DFT-r2SCAN predicts that cubic Sc3SiC (Pm-3m, No. 221) has an electrons per atom (filled shells, Sc 3d) of 1.8, a band centre from the Fermi level (filled shells, Sc 3d) of -2.60 eV, an electrons per atom (filled shells, Si 3p) of 3.4, a band centre from the Fermi level (filled shells, Si 3p) of -2.71 eV, an electrons per atom (filled shells, C 2p) of 3.5 and a band centre from the Fermi level (filled shells, C 2p) of -3.06 eV.